Simulation summary

[r2SCAN meta-GGA] BaAgIn₄ (Cmcm): energy width ΔE of the hyperbolic window = 0.00 eV, average interband ε₂ between 800 and 2500 nm = 62
[r2SCAN meta-GGA] CrRh5Zn2 (I4/mmm): free-carrier plasma frequency = 4.40 eV, RMS Fermi velocity = 3.97 ×10⁵ m/s, λ × ρ_0 = 11.0 ×10⁻¹⁶ Ω m², lowest Drude plasma frequency = 3.86 eV, ω_p,max = 4.64 eV, product of bulk resistivity and mean free path (ρ_0λ) along the optimal axis = 10.2 ×10⁻¹⁶ Ω m²
[r2SCAN meta-GGA] Ca2PtSi2 (C2/m): volume = 20.7 Å3/atom
[HSE06 hybrid DFT] Na₄Al₃Ge₃O₁₂I sodalite: computed electronic band gap = 4.84 eV
[r2SCAN meta-GGA] Pd₈ZnAl₂ (Immm): real part of the dielectric function at 633 nm = -6.1, imaginary permittivity ε″ at 633 nm = 20
[r2SCAN meta-GGA] Ti₂MoNi (P4/mmm): spectral reflectance R(λ) at 450 nm = 58 %, spectral reflectance R(λ) at 550 nm = 66 %, spectral reflectance R(λ) at 633 nm = 59 %, spectral reflectance R(λ) at 650 nm = 58 %
[r2SCAN meta-GGA] Pb₂Ge(SeO₃)₄ (P2₁/c): Bader partial charge averaged over Pb sites = 1.48 e, Bader partial charge averaged over Ge sites = 2.57 e, Bader partial charge averaged over Se sites = 2.08 e, Bader partial charge averaged over O sites = -1.16 e
[r2SCAN meta-GGA] YV₆Sn₂Ge₄ (P6/mmm): unscreened Drude plasma energy = 2.24 eV, smallest principal Drude plasma energy ħω_p = 1.51 eV, lowest plasmon frequency = 18.14 eV, solar absorptance of an opaque sample = 47 %, fraction of daylight transmitted by a 10-nm-thick film = 29 %, energy width ΔE of the hyperbolic window = 0.00 eV